First-principles data

According to DFT (LDA), the (11-20) surface plane of WMoN2 (tungsten molybdenum nitride) in P3m1, trigonal (5.6 Å film) has an E_surf of 2.82 J/m^2.
According to MEAM (force field), the (001) surface plane of face-centered cubic Pt (13.9 Å film) has an E_surf of 2.27 J/m^2. Measurements on Pt (Fm-3m) find a mean surface energy of 2.28 J/m² (at the melting point).